DFT results

Within rev-vdW-DF2, cyclo[CH2CH2CH2CH2CH2CH2](ads) on W(110) (remark: this method missed its lab check) is found to have a binding energy to the surface (negative if bound) of -0.64 eV and a formation energy referenced to gas-phase CH4 and H2 of 3.17 eV.

A Zn atom (bonded to 4 O at 1.92 to 2.16 Å) in amorphous indium gallium zinc oxide with an atomic ratio of In:Ga:Zn = 2:1:1 (defect-free, quenched sample 2) was studied in LAK on r2SCAN geometries (remark: such values missed their lab check; a learned potential made the glass; the sign means little, as η is near 1), where its ⁶⁷Zn quadrupole coupling constant (C_Q) equals -26.6 MHz.